DFT results

The reaction Zr* + PMe3(g) → Zr(PMe3)* at a top Zr atom (originally bonded to 6 F; already out on the surface, 6.4 Å from its lattice site) on fluorinated monoclinic ZrO2(-111), with 18.0 F per nm² (in a rebuilt form of the surface, 1.33 nm² cell) was studied in rev-vdW-DF2//r2SCAN+rVV10 (remark: not checked against measurements; a state may be metastable; the surface has many rebuilt forms, and lower ones may exist; the surface is metastable, as it has a lower form), where its reaction energy of ligand uptake equals -1.41 eV.

Within r2SCAN+rVV10, the reaction Al* + pyridine(g) → Al(py)* (py = pyridine) at a top Al atom (originally bonded to 6 F) on six-coordinate site of α-AlF$_{3}$(01$\bar{1}$2) (surface unit cell of 1.92 nm²) (remark: not checked against measurements; a state may be metastable) is found to have a reaction energy of ligand uptake of -1.95 eV.

Within HSE06-D3(BJ)//r2SCAN+rVV10, the reaction Y* + CH3COOH(g) → Y(CH3COO)* + H* (on O) at a top Y atom (originally bonded to 5 O) on bare bixbyite-type Y$_{2}$O$_{3}$(111) (surface unit cell of 1.94 nm²) (remark: not checked against measurements; a state may be metastable) is found to have a reaction energy of ligand uptake of -2.76 eV.

The reaction Ga(HCOO)* + F* + HCOOH(g) → Ga(HCOO)2* + HF(g) at a top Ga atom (originally bonded to 6 F) on hexacoordinate site on the (01$\bar{1}$2) face of GaF$_{3}$ (surface unit cell of 2.01 nm²) was studied in RPBE//r2SCAN+rVV10 (remark: not checked against measurements; a state may be metastable), where its reaction energy of ligand uptake equals 0.26 eV.

Within ωB97M-V//r2SCAN+rVV10, the reaction Hf(acac)2* + F* + Hacac(g) → Hf(acac)3* + HF(g) at a top Hf atom (originally bonded to 6 F) on HfF4(-111) (1.78 nm² cell) (remark: not checked against measurements; a state may be metastable) is found to have a reaction energy of ligand uptake of 0.39 eV.

Within ωB97M-V//r2SCAN+rVV10, the reaction Zr(OH)* + F* + H2O(g) → Zr(OH)2* + HF(g) at the added Zr atom (originally bonded to 6 F) on β-ZrF$_{4}$(100) with one additional formula unit of ZrF$_{4}$ (surface unit cell of 1.54 nm²) (remark: not checked against measurements) is found to have a reaction energy of ligand uptake of 0.17 eV.